Calculated properties

Task: estimate the RPBE//rev-vdW-DF2 result for the surface reaction H2(ad) → 2 H(ad) on Mo(110) with coadsorbed N(CH3)2 (2.7 nm⁻²) (slab cell with a surface area of 1.12 nm²) (remark: not checked against measurements; an adsorbed state may be short-lived).
Answer: reaction energy E_rxn, non-interacting separate adsorbates -1.08 eV

Task: estimate the ωB97M-V//ωB97X-D3(BJ) result for the gas-phase ion-pair formation e⁻ + MgEt(NH2) → MgEt⁺ + NH2⁻ + e⁻ (remark: not checked against measurements).
Answer: thermodynamic threshold (T = 0 K) 9.33 eV

Q: What does rev-vdW-DF2 give for Hdmap adsorbed on Ni-terminated δ-Ni2Si(100) (axes b < a < c) (Hdmap: 1-dimethylamino-2-propanol)?
A: The ΔE_ZPE upon adsorption is 0.08 eV, the total net Bader charge summed over the adsorbate atoms is 0.11 e, the change in work function due to adsorption of one adsorbate per 1.05 nm² is -1.51 eV and the maximum harmonic vibrational wavenumber of the adsorbate is 3606 cm^-1.

Task: estimate the harmonic transition-state theory on optB88-vdW//rev-vdW-DF2 result for the reaction CH3NH2* → CH3NH* + H* on Hf/N-terminated HfN(100) (remark: the same calculation in rev-vdW-DF2 missed its lab check on barriers; the program warned about an electronic state; the barrier may be too low, as DFT didn't follow the whole path).
Answer: log₁₀ of the forward rate constant kf (s⁻¹) at 200 °C 2.8, log₁₀ of the forward rate constant kf (s⁻¹) at 300 °C 4.6, log₁₀ of the forward rate constant kf (s⁻¹) at 400 °C 5.8, log10 of the reverse rate coefficient in s⁻¹ per surface site at 300 °C, for unit coverages of the reacting species -0.8 and log10 of the fraction of gas-phase collisions with the surface that lead to reaction at 300 °C -1.3

Q: What does r2SCAN + SOC + a Boltzmann size-effect model give for MgCuSn in F-43m (averaged over orientations, single crystal with fully diffuse surfaces) (remark: not checked against measurements; its bulk resistivity comes from a calculation that missed its lab check)?
A: The electrical resistivity at T = 295 K for a square cross-section interconnect line with 5 nm width is 27.2 μΩ cm, the electrical resistivity at T = 295 K for a square cross-section interconnect line with 10 nm width is 16.6 μΩ cm, the electrical resistivity at T = 295 K for a square cross-section interconnect line with 20 nm width is 11.2 μΩ cm and the electrical resistivity at T = 295 K for a square cross-section interconnect line with 50 nm width is 8.00 μΩ cm.

Task: estimate the RPBE//r2SCAN+rVV10 result for the reaction H(g) → H(surface) on NiAl(110) slab, initially bare, with H surface coverage of 8.7 atoms per square nanometre (0.92 nm² slab cell) (remark: r2SCAN+rVV10 missed its lab check).
Answer: coverage-averaged reaction energy, 0 → this coverage -2.40 eV

Q: What does HSE06 give for interstitial chromium in fluorite CeO2 (remark: a lower state may be missing; less sure for a partly filled d or f shell; r2SCAN misplaces the host's 4f levels; an unsure finite-size correction; the host's gap may be too narrow; this method missed its lab check)?
A: The (5+/4+) CTL above the VBM is 0.46 eV and the (5+/4+) CTL below the CBM is 3.17 eV.

Q: What does ωB97M-V//PBE0-D3(BJ) give for the gas-phase reaction Ir(acac)(C4H6) → Ir(C4H6) + acac (C4H6: butadiene, acac: acetylacetonato) (remark: not checked against measurements)?
A: The bond-breaking enthalpy at 298 K is 500.0 kJ mol⁻¹, the reaction Gibbs energy, ΔrG, at T = 298 K and p = 1 bar is 433 kJ mol⁻¹, the reaction Gibbs energy, ΔrG, at T = 500 K and p = 1 bar is 387 kJ mol⁻¹ and the reaction Gibbs energy, ΔrG, at T = 700 K and p = 1 bar is 341 kJ mol⁻¹.

Task: estimate the transition-state theory on r2SCAN+rVV10 result for the reaction O-H* + HfCp2Cl2 → O-Hf(C5H5)Cl2* + CpH (HfCp2Cl2 = dichlorobis(cyclopentadienyl)hafnium) at a full inhibitor layer of acetylacetone (enol) (bound by Hacac + OH* → C5H7O2* + H2O; 3.3 per nm²) on a-HfO2 slab with 6.7 surface OH per nm² (1.19 nm² surface unit cell, gas-phase pressure of 10 Pa) (remark: not checked against measurements; from a constrained structure, not a true saddle; one patch of a glass that a learned potential made; with estimated vibrations).
Answer: log10 of the attempt frequency for reaction from the adsorbed state in s⁻¹ at 250 °C 11.6 and common logarithm of the forward reaction rate coefficient (per second, from the adsorbed state) at 250 °C -26.3

Q: What does r2SCAN with half a core hole give for an O atom (neighbours Ga at 1.80 Å (which has 4 O), In at 2.11 Å (5 O), In at 2.13 Å (5 O)) in amorphous InGaZnO4 of low density (4.75 g/cm³) (defect-free, quenched sample 1, 1 eV broadening, energy scale calibrated to ZnO's measured peak) (remark: not checked against measurements; a learned potential made the glass)?
A: The O K-edge XANES peak height (absolute cross section, peak 1 of 2) is 0.95 Mb and the O K-edge absorption cross section at the 2nd of 2 peaks is 1.04 Mb.

Task: estimate the optB88-vdW on rev-vdW-DF2 geometries result for an ordered monolayer of the alkene C8H7F9 (Si-H* + R-CH=CH2 → Si-CH2CH2R*, R = 1H,1H,2H,2H-perfluorohexyl) on Si(100)-(2×1), with one H on each dimer atom (remark: this kind of calculation missed its lab check).
Answer: coverage Γ with the lowest energy per adsorbed molecule (2.26 or 3.38) 3.38 molecules/nm²

Task: estimate the HSE06 result for lead-site magnesium in antiferroelectric PbZrO3 (4-fold oxygen-coordinated 4g site, mean bond distance 2.50 Å).
Answer: highest stable defect charge state 2 e and lowest stable net charge -2 e

Task: estimate the rev-vdW-DF2 result for the reaction Ta((CH3)3CN)(N(CH3)2)(NH2)* → Ta((CH3)3CN)(N(CH3)2)* + NH2* on N-terminated ε-TaN(10-11).
Answer: Ta-N separation at the saddle point for the dissociating bond 3.06 Å, ν_imag of the transition state (magnitude, slab frozen) 139 cm^-1, net adsorbate charge at the transition state from Bader analysis 0.03 e and ZPVE correction to the forward barrier height -0.01 eV

Task: estimate the a collision-limit estimate on r2SCAN-D4//PBE0-D3(BJ) result for the gas-phase reaction [InCl2(NMe2)]2 → 2 InCl2(NMe2) (remark: not checked against measurements).
Answer: upper bound on log10(k∞/s⁻¹) at 200 °C -6.3, upper bound on log10(k∞/s⁻¹) at 300 °C -1.6 and upper bound on log10(k∞/s⁻¹) at 400 °C 1.6

Task: estimate the r2SCAN+rVV10 result for WF6 adsorbed on β-Si3N4(0001) with 6.0 F and 6.0 NH per nm² (coverage 0.67 per nm², intact).
Answer: smallest interatomic distance between non-bonded adsorbate W and surface F atoms 3.57 Å and largest Δd(W-F) on adsorption 0.017 Å

Task: estimate the rev-vdW-DF2 result for SiHCl adsorbed on the (010) surface of NiSi with mixed Ni/Si termination (lattice parameters b < a < c).
Answer: shortest bond between an Si atom of the adsorbate and an Si atom of the surface 2.29 Å, shortest Si–Ni bond length between adsorbate and surface 2.52 Å, shortest H–Ni bond length between adsorbate and surface 1.69 Å, d(Si–H) in the adsorbate 1.60 Å and d(Si–Cl) in the adsorbate 2.08 Å

Task: estimate the HSE06 on r2SCAN geometries result for a Ga atom (bonded to 4 O at 1.82 to 1.93 Å) in a-Ga-Zn-O (cation ratio Ga:Zn = 5:1) (defect-free, melt-quenched sample 1) (remark: such values missed their lab check; a learned potential made the glass).
Answer: nuclear quadrupole coupling constant C_Q of ⁷¹Ga 27.3 MHz

Q: What does scalar-relativistic PBE0 give for the Mn–Sn pair (neutral atoms, isolated) (lowest state found, impact parameter b = 0, vs. Ecm) (remark: not checked against measurements)?
A: The closest-approach distance at 1000 eV is 0.612 Å and the closest-approach distance at 3000 eV is 0.4347 Å.

Q: What does r2SCAN ΔSCF on r2SCAN+rVV10 geometries give for a C atom (bonded to 3 H and Si; one of 3 alike) of intact adsorbed SiMe3Cl on pristine RuAl (110) facet (surface coverage 1.00 nm⁻²) (remark: not checked against measurements; at best metastable, as a reacted form is lower)?
A: The initial-state part of the C 1s shift (relative to C bonded to 3 H and Si in gaseous SiMe3Cl, after adding the adsorbate-free surface's work function) is 1.13 eV.

Task: estimate the ωB97M-V/C-PCM//B3LYP-D4 result for Ga-As bond breaking by HF(aq) in GaAs modeled as a GaCl2(H2O)-AsH2 cluster (3 additional explicit waters, etchant concentration 1 mol/L, via initial coordination of the entering group to the metal) (remark: this method missed its lab check; in ωB97M-V/SMD it lies below a neighboring minimum, so is no barrier from that side; includes the metal's uptake of water; the metal may hold too few waters).
Answer: ΔG‡ for Ga-As bond cleavage via TS3 measured from the separated reactants at 25 °C 1.2 kJ mol⁻¹

Q: What does RPBE//rev-vdW-DF2 give for the reaction chain-C6* → CCCC* + C2* on Ru/Si-terminated CsCl-type RuSi(110) (chain-C6: a chain of bare carbon atoms) (remark: not checked against measurements; the surface itself rearranges)?
A: The reaction energy E_rxn, non-interacting separate adsorbates is 0.99 eV.

Task: estimate the ωB97M(2) with measured sublimation enthalpies and rev-vdW-DF2's formation energy of the solid result for the reaction Ta((CH3)3CN)(N(CH3)2)3(g) + 2/3 Si3H8(g) → TaSi2(s) + CH3C(CH2)CH3(g) + 2 CH3NCH2(g) + 2 HCN(g) + 37/6 H2(g) (remark: the same calculation in ωB97M-V missed its lab check).
Answer: ΔHr at 298 K 5.32 eV

Q: What does ωB97M-V/SMD//B3LYP-D4 give for the aqueous-phase HCl attack that cleaves the Al–O bond of the Al-silicate model cluster Al(OH)2(H2O)-OSi(OH)3 (microsolvated by 3 additional H2O, c(preassociated etchant) = 1 mol/L, entering ligand first adds to the metal center) (remark: this method missed its lab check; includes the metal's uptake of water; the metal may hold too few waters; forms with a further bridge, which can be much lower, were left out)?
A: The ΔG(separated reactants → reactant complex) at 25 °C is -27.6 kJ mol⁻¹, the G(TS1) − G(separated reactants) for Al–Cl formation at 25 °C is -20.7 kJ mol⁻¹, the Gibbs free energy at 25 °C of intermediate Int1 (after the metal binds a new ligand other than water, before bond cleavage) referenced to the infinitely separated reactants is -29.9 kJ mol⁻¹, the ΔG‡(TS2, H transfer) measured from the separated reactants at 25 °C is 6.4 kJ mol⁻¹, the ΔG of the second intermediate vs. separated reactants (bond intact, new ligand other than H2O on the metal, 25 °C) is 1.5 kJ mol⁻¹ and the ΔG‡ for Al-O bond cleavage via TS3 measured from the separated reactants at 25 °C is 12.3 kJ mol⁻¹.

Task: estimate the r2SCAN+rVV10//rev-vdW-DF2 result for Ru(cymene)(chd) adsorbed on Ru(0001) (chd: 1,3-cyclohexadiene, cymene: p-cymene) (remark: the same calculation in rev-vdW-DF2 missed its lab check on binding energies).
Answer: ΔG of adsorption at 200 °C and a pressure of 10 Pa, harmonic adsorbate model -0.99 eV, ΔG of adsorption at 300 °C and a pressure of 10 Pa, harmonic adsorbate model -0.69 eV and ΔG of adsorption at 400 °C and a pressure of 10 Pa, harmonic adsorbate model -0.39 eV